Simulation summary

Within hybrid DFT (HSE06), La7Ta3W4O30 in P-1 (metal: Al) is found to have a reduction limit against Al of 1.12 V and a capacity for Al of the first step of reduction of 118 mAh/g.

Within DFT (r2SCAN), hexagonal La2O2S (metal: Al) is found to have a reduction limit against Al of 0.05 V and a capacity for Al of the first step of reduction of 392 mAh/g.